We ran RPBE on rescaled r2SCAN geometries on an interstitial I atom in dititanium nitride (space group P4$_2$/mnm) (in equilibrium with HI and H$_2$ at 1 bar each, compound phases excluded) (remark: not checked against measurements; the lowest interstitial has a host atom off its site, which may take a high barrier to reach; in the undisturbed crystal it would dissolve less, bind to vacancies more strongly and perhaps move faster; the small cell strains the interstitial, raising its energy) and found that its log₁₀ solubility of I (I/host atomic ratio) at 100 °C is -100.4, its log₁₀ solubility of I (I/host atomic ratio) at 400 °C is -58.0 and its log₁₀ solubility of I (I/host atomic ratio) at 800 °C is -38.3. We ran RPBE on rescaled r2SCAN geometries on interstitial I in TaN (space group P-6m2) (I takes a site of N and pushes that atom out, under 1 bar of I2, if no compound forms) (remark: not checked against measurements; the small cell strains the interstitial, raising its energy) and found that its log₁₀ solubility of I (I/host atomic ratio) at 100 °C is -213.8, its log₁₀ solubility of I (I/host atomic ratio) at 400 °C is -120.9 and its log₁₀ solubility of I (I/host atomic ratio) at 800 °C is -77.7. When an interstitial I atom in palladium (space group Fm-3m) (p(I2) = 1 bar, compound formation neglected) is calculated with RPBE on rescaled r2SCAN geometries (remark: not checked against measurements; run without spin, though r2SCAN would give the crystal moments; the small cell strains the interstitial, raising its energy), the log₁₀ solubility of I (I/host atomic ratio) at 100 °C is -60.6, the log₁₀ solubility of I (I/host atomic ratio) at 400 °C is -35.5 and the log₁₀ solubility of I (I/host atomic ratio) at 800 °C is -23.7. When the I–vacancy complex in tungsten (space group Pm-3n) (ground-state W site, vacancies at equilibrium, I2 pressure 1 bar, ignoring compound formation) is calculated with PBEsol on rescaled r2SCAN geometries (remark: not checked against measurements), the log₁₀ solubility of I (I/host atomic ratio) at 100 °C is -62.9, the log₁₀ solubility of I (I/host atomic ratio) at 400 °C is -37.0 and the log₁₀ solubility of I (I/host atomic ratio) at 800 °C is -24.9.